Simulation summary

Within PET-OMat-S (machine-learned potential), Mg<sub>3</sub>Hg<sub>3</sub>Se<sub>4</sub>Te<sub>2</sub> (P3m1) is found to have a volume of 30.9 Å³/atom.